{"compound": "nickel-doped HfO2 in the polar Pca2_1 phase, Ni on 6.25% of cation sites with compensating V_O on 3.12% of O sites", "system": "zero stress, single Hf30Ni2O62 SQS, homogeneous polarization switching via Pbcm, O ions crossing the cation planes", "method": "r2SCAN meta-GGA", "remark": "not checked against measurements", "switching barrier [meV per formula unit]": 184.5, "energy of the reversed state relative to the start, with the dopants left in place [meV per formula unit]": 25.9, "spontaneous polarization (half the charge switched along c) [μC/cm²]": 70.3}